DFT results

* Cr + Os system (two neutral atoms in free space), lowest electronic state found, spin-unrestricted: scalar-relativistic MP2 (remark: unlike r2SCAN's) net number of unpaired spins (0.45 Å apart) 4, net number of unpaired spins (1.8 Å apart) 0.00
* As + Ag system (two neutral atoms in free space), lowest electronic state found, spin-unrestricted: scalar-relativistic Hartree-Fock (remark: unlike r2SCAN's) net number of unpaired spins (0.3 Å apart) 2